1. bare Mo(110) versus amorphous SiO2 with 4.1 OH per nm², initial uptake of Mo(CO)6 after the inhibitor CF3COOH (100 Pa; a full layer wherever it stays), precursor at 10 Pa: transition-state theory on rev-vdW-DF2//r²SCAN+rVV10 (no better than guessing on published processes) (remark: this method missed its lab check on sticking probabilities; first steps on ideal surfaces, not a film's selectivity; one patch of a glass that a learned potential made; the limits are for a further step that takes 1 s or no time; the slab has a lower form; this approach missed its lab check on selectivity; uptake on Mo(110) is rough) lower limit of the common logarithm of the Mo(110)-to-SiO2 uptake-rate ratio at 150 °C -9.9, lower limit of the common logarithm of the Mo(110)-to-SiO2 uptake-rate ratio at 250 °C -10.8, lower limit of the common logarithm of the Mo(110)-to-SiO2 uptake-rate ratio at 350 °C -11.5, upper limit of the common logarithm of the uptake rate on Mo(110) divided by that on SiO2, 150 °C -6.0, upper limit of the common logarithm of the uptake rate on Mo(110) divided by that on SiO2, 250 °C -5.5, upper limit of the common logarithm of the uptake rate on Mo(110) divided by that on SiO2, 350 °C -5.1